MeSO3H adsorbed on bare β-Mo2N(001), non-dissociative adsorption, θ = 0.69 nm⁻²
functional: r²SCAN+rVV10
remark: the surface is metastable, as it has a lower form; at best metastable, as a reacted form is lower in r2SCAN+rVV10
min. d(O–Mo), adsorbate O to surface Mo: 2.30 Å
smallest H-acceptor separation among adsorbate-donated O-H···N hydrogen bonds: 2.01 Å
largest Δr(S–O) upon adsorption: -0.052 Å
largest Δr(O–H) upon adsorption: 0.048 Å
largest Δr(S–C) upon adsorption: -0.017 Å

CH3O adsorbed on the Mo(110) surface at an ethylbenzene precoverage of 1.7 nm⁻², 1.75 nm² cell, PhEt: ethylbenzene
functional: rev-vdW-DF2
remark: the search may have missed a lower arrangement of the layer
minimum bond length from adsorbed-species oxygen to surface molybdenum: 2.13 Å
d(C–H) in the adsorbate: 1.10 Å
d(C–O) in the adsorbate: 1.43 Å